| formula | symmetry | system | theory | remark | average DOS within approximately ±0.4 eV of the Fermi level [states/eV per atom] |
|---|---|---|---|---|---|
| AlIn2PSb2 | P3m1, no. 156 | In_Al^0 defect, 24-atom cell | PBEsol | - | 0.085 |
| Al2CuSiN4 | P-6m2, no. 187 | Al_Cu^0 defect, 32-atom cell | RPBE | - | 0.115 |
| Al5CuMoW | P4/mmm, no. 123 | Co_W defect, 1 in 4 | PBE | - | 0.228 |
| NiPtCo2Si4 | Pm, no. 6 | - | LDA | - | 0.273 |
| LaSc | Pmma | - | TPSS | - | 1.398 |
| PdPtGeSi | Pmc2_1, no. 26 | - | r2SCAN | - | 0.259 |
| Pt6GaSn | P4/mmm | In substituting for Sn, 1 in 4 | PBE | - | 0.505 |
| WZrS3Se | P3m1, no. 156 | - | r2SCAN | doubtful: the average over energy may be far from the value at the Fermi level itself, and can even change the other way | 0.169 |
| PtTiSe4 | P-3m1, no. 164 | As_Se defect (next to 3 Ti), 6.25% As | optB88-vdW | - | 0.251 |
| Mo2ZrHfSi2 | Pmc2_1, no. 26 | - | r2SCAN | - | 0.420 |
| MgAlB4 | Immm | - | PBEsol | - | 0.140 |
| SrBaGe2O6 | P4/mmm, no. 123 | Ge_Sr^0 defect, 40-atom cell | PBEsol | doubtful | 0.032 |
| MAX-phase AlTi2N | - | Zn_Al defect, 25% Zn | PBEsol | - | 0.446 |
| Sn2S3Te | P3m1 | As substituting for Te, 1 in 4 | PBE+D3(BJ) | - | 0.236 |
| Pd4Pt2Si3 | Amm2, no. 38 | Sb_Si defect (next to 5 Pd and 4 Pt), 16.7% Sb | RPBE | - | 0.211 |
| Al4NiRhRu2 | Pmm2, no. 25 | V_Al^0 defect (next to 6 Al, 2 Rh and 6 Ru), 32-atom cell | PBEsol | - | 0.518 |
| Ni2Pt2GeSi3 | Pm, no. 6 | - | PBEsol | - | 0.255 |
| TiTa3C4 | Pm-3m, no. 221 | - | PBEsol | - | 0.310 |
| ScBS3 | I-4m2, no. 119 | Ge_B defect, 1 in 5 | LDA | - | 0.125 |
| CsCl-type MgPd | Pm-3m | - | SCAN | - | 0.350 |
| CeLaFe2Si2 | P4mm | Sr substituting for La, 1 in 4 | PW91 | - | 1.391 |
| La4Mg3Zn | Im-3m | - | r2SCAN+SOC | - | 0.955 |
| In2S2Se | Cc, no. 9 | Br_S defect (site 2 of 2), 25% Br | PBE+D3 | doubtful | 0.315 |
| WTiO5 | Pmn2_1, no. 31 | F_O defect (next to 1 Ti and 1 W), 5% F | r2SCAN | - | 0.102 |